Compound  Method  Remark  Energy difference between substitutional S and the most stable state of S there [eV]  Excess energy of the S_Rh–V_Rh defect complex over the most favorable S state there [eV]  Relative energy of the S interstitial or interstitialcy, referenced to the most stable S state there [eV]
S diffusion along the Σ9 (114)[1-10] symmetric tilt grain boundary in fcc Rh  PBEsol  the same calculation in r2SCAN missed its lab check  0.00  0.87  0.13